monoclinic ordered Sr₀.₅Ca₀.₅YAu₂Zn₂ (C2/m); r2SCAN; aggregate compressional wave velocity VP: 3.422 km/s; aggregate shear-wave velocity VS: 1.679 km/s; θD^el: 199.7 K
orthorhombic sodium potassium thallium bromide NaK₂TlBr₄ (Cmmm); PBEsol; aggregate compressional wave velocity VP: 2.713 km/s; aggregate shear-wave velocity VS: 1.462 km/s; θD^el: 151.8 K
orthorhombic Ga₂Al₃N₄P (Imm2); HSE06; aggregate compressional wave velocity VP: 8.534 km/s; aggregate shear-wave velocity VS: 4.917 km/s; θD^el: 705.1 K
monoclinic ordered In₀.₄Ga₀.₂Al₀.₄N (Cm); PET-MAD-S 1.6 (machine-learned potential); aggregate compressional wave velocity VP: 7.304 km/s; aggregate shear-wave velocity VS: 4.070 km/s; θD^el: 581.9 K